Task: estimate the MACE-MPA-0 (machine-learned potential) result for Al4B4N5As3 [#156].
Answer: ΔHf -0.33 eV/atom

Q: What does PW91 give for TiNbNi3Al3 [#160] (remark: doubtful: it includes the strain energy of another functional's geometry)?
A: The ΔHf is -0.44 eV/atom.

Q: What does PET-MAD-S 1.6 (machine-learned potential) give for Cd2Zn3SeTe4 [#44]?
A: The ΔHf is -0.62 eV/atom.

Task: estimate the MACE-MPA-0 (machine-learned potential) result for VGe2Sb [#156] (remark: doubtful: it includes the strain energy of another functional's geometry).
Answer: ΔHf 0.28 eV/atom